{"formula": "interstitial H in amorphous In-Ga-Zn oxide (In:Ga:Zn = 5:1:6)", "case": "mean over O sites bonded to 4 In", "xc": "r²SCAN", "remark": "a learned potential made the glass; not checked against measurements", "energy referenced to the average over O sites, charge +1 [eV]": 0.09}
{"formula": "freestanding ZrO2 membrane with (010) faces and 6 cation layers, derived from the antipolar orthorhombic Pbca polymorph", "case": "indexed on a 10.1 × 5.3 × 5.1 Å cell, in-plane lattice relaxed, with areas as cut, bare", "xc": "r²SCAN+rVV10", "remark": "not checked against measurements", "cation Bader charge averaged over cation layer 1 on both sides (layer 1 = outermost) [e]": 2.59, "cation Bader charge averaged over cation layer 2 on both sides (layer 1 = outermost) [e]": 2.68, "cation Bader charge averaged over cation layer 3 on both sides (layer 1 = outermost) [e]": 2.68}
{"formula": "N at the Σ = 9 (221)[1-10] symmetric tilt grain boundary in bcc Mo", "case": "1.12 solute atoms per nm²", "xc": "r²SCAN", "remark": "this method missed its lab check", "most negative segregation energy among the sites, from the most stable site in bulk Mo (negative = attractive) [eV]": -2.38}
{"formula": "melt-quenched amorphous InGaZnO4 (quench rate 270 K/ps)", "case": "Zn atom (bonded to 4 O; 2.56 Å from the defect) at interstitial H (charge -1; as H on metal; nearest metals Ga at 1.7 Å, Zn at 1.8 Å, Zn at 2.6 Å, In at 3.0 Å and Ga at 3.1 Å)", "xc": "r²SCAN", "remark": "not checked against measurements; a learned potential made the glass; usually not the lowest form at this charge; without the cell's charged background, about 0.2 eV higher per unit of positive charge; with the core hole its sign may differ", "initial-state ΔBE(Zn 1s) vs. the Zn mean in the defect-free film [eV]": -0.07, "defect-induced initial-state shift in the Zn 1s binding energy of the same atom [eV]": -0.13}
{"formula": "Si-doped o-ZrO2 (Pca2₁) at 6.25% of the cation sites, with the dopants layered in successive adjacent cation planes perpendicular to b", "case": "stress-free, Zr30Si2O64 cell, lowest unconstrained path found for polarization reversal in 32 formula units", "xc": "PBEsol", "remark": "not checked against measurements", "transition-state energy for polarization switching, relative to the initial polar state [meV per formula unit]": 42.5}
{"formula": "reaction TiCpCl* → Ti(Cp)* + Cl* on N/Ti-terminated TiN(100)", "xc": "rev-vdW-DF2", "remark": "this method missed its lab check", "activation energy from the adsorbed reactant [eV]": 1.49}
{"formula": "H-terminated Si(111) (one H per surface Si atom)", "case": "ordered monolayer of the alkyne C14H26 (Si-H* + R-C≡CH → Si-CH=CHR*, R = dodecyl), 3.13 molecules per nm², 2 per cell", "xc": "rev-vdW-DF2", "remark": "this kind of calculation missed its lab check", "coating thickness t (highest atom of the surface before coating to highest atom of the monolayer, H ignored) [Å]": 11.5}
{"formula": "ScAl7N8", "sg": "Cm", "case": "interstitial Zn, an ordered alloy", "xc": "r²SCAN with HSE06 band edges", "remark": "a charge may not be stable; a lower state may be missing; not converged with the cell's size; the host's gap may be too narrow", "(1−/2−) charge transition level above the VBM [eV]": 5.26, "(1−/2−) charge transition level below the CBM [eV]": 0.09}
{"formula": "Ge (Fd-3m) doped with 1.85 at.% substitutional Sb (8.1×10²⁰ cm⁻³)", "case": "periodic array of neutral dopants, at the undoped r2SCAN lattice, no spin-orbit coupling, conduction band edge taken at L", "xc": "r²SCAN", "remark": "not checked against measurements; the sampled k-points may miss some valleys", "Fermi level position above the CBM (pristine host, same electron density, compensating jellium) [eV]": 0.432}
{"formula": "wurtzite AlN", "sg": "P6_3mc, #186", "case": "nitrogen–aluminum divacancy (VN–VAl), charge +3, spin 3/2, about Cs symmetry, nucleus: Al with 4 N at 1.87 to 1.90 Å, 1.9 Å from the atom with the most spin, mean of 2 alike", "xc": "DD-PBE0 on HSE06 geometries", "remark": "a state with opposed spins is lower; the ground state is unsure", "²⁷Al quadrupolar coupling constant [MHz]": 4.17, "Voronoi spin population of the atom [electrons]": 0.003}
{"formula": "gaseous TiFCl⁻", "case": "doublet, anion of: chlorofluorotitanium", "xc": "ωB97X-D3(BJ)", "remark": "a ground state's spin is unsure", "ZPVE [eV]": 0.061}
{"formula": "Si3N4/GaN(1-100)", "case": "N atom (bonded to 1 H at 1.02 Å and 2 Si at 1.69 to 1.71 Å; 5.0 Å into the amorphous Si3N4 from the interface) in a stack", "xc": "r²SCAN ΔSCF on HSE06 geometries", "remark": "atoms' shifts narrowly missed their lab check; one small model of the interface; includes this model's interface dipole", "N 1s chemical shift from the average binding energy in the bulk-like region of the GaN [eV]": 0.16}
{"formula": "gas-phase electron-impact dissociative ionization e + InH(NH2) → In(NH2)⁺ + H + 2e", "xc": "B2GP-PLYP-D3(BJ)//ωB97X-D3(BJ)", "remark": "not checked against measurements", "Eth (thermochemical, 0 K) [eV]": 8.78}
{"formula": "amorphous phase of In-Ga-Zn-O with 1:1:2 cation stoichiometry", "case": "In atom (with a share of the trapped electrons; neighbours O at 2.17, 2.18 and 2.28 Å; nearest metal Zn at 2.75 Å; 3.66 Å from the defect) at interstitial H (charge -1; as a hydroxyl; nearest metals Zn at 2.5 Å, Zn at 2.5 Å, Zn at 2.6 Å, Ga at 2.7 Å and In at 2.8 Å)", "xc": "r²SCAN", "remark": "a learned potential made the glass; metals trap two of the electrons, and in HSE06 such forms are almost never as stable as charge +1; includes a lasting rearrangement of the glass", "increase in s-electron count within the atomic sphere relative to the same atom without the defect": 0.24}
{"formula": "the gas-phase ligand exchange ZrF4 + SiH3N(CH3)2 → Zr(N(CH3)2)F3 + SiH3F", "xc": "PBE0-D3(BJ)//ωB97X-D3(BJ)", "remark": "not checked against measurements", "ΔH_rxn at 298 K [kJ mol⁻¹]": 22.6}
{"formula": "amorphous SiO2 with 4.1 OH groups/nm²", "case": "Si atom (in a molecule with no bond to the surface; bonded to C and 3 Cl) of intact adsorbed Si(nPr)Cl3, coverage 0.69 per nm²", "xc": "HSE06 ΔSCF on r²SCAN+rVV10 geometries", "remark": "its lab check passed, but had no case like this; one small patch, and a learned potential made the glass; the surface is metastable, as it has a lower form", "Si 2p3/2 XPS binding energy referred to the vacuum level of the surface before adsorption and calibrated to a single measured peak [eV]": 108.61, "Si 2p3/2 relative binding energy (substrate line set to zero) [eV]": -0.30}
{"formula": "the gas-phase dissociative ionization e⁻ + SeBr(NH2) → SeBr⁺ + NH2 + 2 e⁻", "xc": "ωB97M-V//ωB97X-D3(BJ)", "remark": "not checked against measurements", "Eth (thermochemical, 0 K) [eV]": 11.64}
{"formula": "CuPtAsS2", "sg": "Cmc2_1, #36", "case": "r2SCAN structure, axes a < c < b", "xc": "PBEsol + Boltzmann transport with a constant mean free path", "remark": "the same calculation in r2SCAN missed its lab check; its Fermi surface is small, so slight doping could change this greatly; it has a gap, or nearly one, in some functional, so may be no metal", "apparent carrier concentration from the magnitude of the mean Hall coefficient at 295 K [×10²² cm⁻³]": 0.0586, "μ_Hall/ℓ (T = 295 K, MFP ℓ in nm) [cm² V⁻¹ s⁻¹]": 5.66}
{"formula": "vapor-phase conversion of TaI5 and Al(C2H5)3 into Ta(C2H5)I4 and Al(C2H5)2I by exchange of ligands", "xc": "ωB97X-D3(BJ)", "new Ta–C bond length in the first product [Å]": 2.14, "Ta–C Mayer bond order in the first product (new bond)": 1.07, "Hirshfeld charge q(Ta) in the first product [e]": 0.43, "r_Al–I (new bond in product 2) [Å]": 2.47, "Al-I Mayer BO (bond formed, product 2)": 1.15, "Al Hirshfeld charge (product 2) [e]": 0.51}
{"formula": "Ti(C2H4)F3 on Al-terminated Al3Ti(110)", "xc": "rev-vdW-DF2", "shortest bond from adsorbate Ti to surface Ti [Å]": 2.65, "nearest-neighbour Ti_ads–Al_surf distance [Å]": 2.73, "nearest-neighbour C_ads–Al_surf distance [Å]": 2.07, "nearest-neighbour F_ads–Al_surf distance [Å]": 1.85, "r(Ti–C) within the adsorbate [Å]": 2.33, "carbon–carbon bond length in the adsorbate [Å]": 1.53}
{"formula": "clean RuAl(110)", "case": "Al atom (bonded to 3 Cl, and to 2 Ru and Al of the surface) of intact adsorbed AlCl3, coverage 1.00 per nm²", "xc": "PBEsol ΔSCF on r²SCAN+rVV10 geometries", "remark": "its lab check passed, but had no case like this; its calibration, in a metal, may not carry over; at best metastable, as a reacted form is lower", "Al 2p3/2 BE (vs. EF, one-point calibration to experiment) [eV]": 73.79}
{"formula": "Pd2In3", "sg": "P-3m1, #164", "xc": "LAK", "remark": "not checked against measurements", "ballistic conductance per unit area across the (0001) plane [×10¹⁵ S/m²]": 0.418, "ballistic conductance per unit area across the (10-10) plane [×10¹⁵ S/m²]": 0.533, "ballistic conductance per unit area across the (11-20) plane [×10¹⁵ S/m²]": 0.518, "ballistic conductance per unit area across the (10-11) plane [×10¹⁵ S/m²]": 0.509, "⟨G/A⟩ in the ballistic limit, averaged over all plane normals [×10¹⁵ S/m²]": 0.499}
{"formula": "polar orthorhombic Hf0.5Zr0.5O2 (space group 29) with cation-site Y at 6.25% and compensating O vacancies on 1.56% of the O sublattice", "case": "clamped to the polar phase's (111) plane at -3% biaxial strain, in its own lowest orientation, one quasi-random Hf15Zr15Y2O63 cell", "xc": "HSE06 on r²SCAN+rVV10 geometries", "remark": "not checked against measurements", "film energy relative to the polar orthorhombic phase (Pca2_1) film [meV per formula unit]": -1.1}
{"formula": "LiAl", "sg": "Fd-3m, #227", "case": "chlorine interstitial (Cl_i)", "xc": "r²SCAN + defect scattering theory", "remark": "not checked against measurements; a host atom left its site as it relaxed", "dρ_0/dc (c → 0) [μΩ cm per at.%]": 127}
{"formula": "antipolar orthorhombic (Pbca) ZrO2 with Ge on 12.5% of the cation sites, with the dopants filling adjacent cation planes in turn, normal to the polar phase's a axis", "case": "stress-free, Zr28Ge4O64 cell", "xc": "r²SCAN+rVV10", "remark": "not checked against measurements", "energy difference from the polar Pca2_1 phase, E − E(Pca2_1) [meV per formula unit]": 31.3}
{"formula": "zinc blende Al0.75Sc0.25N with B on 4.17% of the cation sites", "case": "stress-free, one quasi-random Al34Sc12B2N48 cell", "xc": "r²SCAN", "remark": "not checked against measurements", "energy relative to the wurtzite phase [meV per formula unit]": 91.2}
{"formula": "Na-Al co-doped wurtzite ZnO with 8.33% Na and 8.33% Al on the cation sites", "case": "stress-free, one quasi-random Zn40Na4Al4O48 cell", "xc": "r²SCAN", "remark": "not checked against measurements", "cell parameter a [Å]": 3.248, "c-axis lattice parameter [Å]": 5.214}
{"formula": "polar orthorhombic (Pca21) HfO2 with Sn on 6.25% of the cation sites and uncompensated vacancies on 3.12% of the O sites", "case": "stress-free, one quasi-random Hf30Sn2O62 cell, single domain, axis 1 the long one and 3 along the polarization as counted from fluorite", "xc": "r²SCAN", "remark": "not checked against measurements", "stiffness tensor element c11 [GPa]": 336, "stiffness tensor element c22 [GPa]": 366, "stiffness tensor element c33 [GPa]": 369, "stiffness tensor element c23 [GPa]": 119, "stiffness tensor element c13 [GPa]": 93, "stiffness tensor element c12 [GPa]": 116}
{"formula": "gaseous MoCp2Cl2", "case": "name: dichlorobis(cyclopentadienyl)molybdenum", "xc": "ωB97X-D3(BJ)", "charge on the Mo atom from Hirshfeld population analysis (HPA) [e]": 0.50, "Hirshfeld charge of each Cp ring [e]": 0.08, "Hirshfeld charge q(Cl) per atom [e]": -0.33}
{"formula": "SiH3(NEt2) adsorbed on bare monoclinic HfO2(-111)", "case": "coverage 0.76 per nm², intact", "xc": "ωB97M-V//r²SCAN+rVV10", "remark": "not checked against measurements", "adsorption energy E_ads (negative = exothermic) [eV]": -2.00}
{"formula": "Ru", "sg": "Fm-3m, #225", "case": "Sn solute atom at an Ru lattice site, coherent TB on (111),", "xc": "RPBE on r²SCAN geometries", "remark": "not checked against measurements; the reference site may not be converged", "E_seg at the site nearest the fault plane, negative for binding [eV]": 0.386, "segregation energy at the lowest-energy site near the fault (negative = bound) [eV]": -0.040}
{"formula": "dissociation of gaseous SiH2(SH) into SiH2 and SH", "xc": "CCSD(T)//ωB97X-D3(BJ)", "remark": "not checked against measurements", "bond dissociation energy at 0 K [eV]": 2.80}